CrLiAsI (P3m1) by GGA-PBE → enthalpy of formation -0.43 eV per atom
MgSiNi3 (Pm-3m) by SevenNet-l3i5 (machine-learned potential) → enthalpy of formation -0.05 eV per atom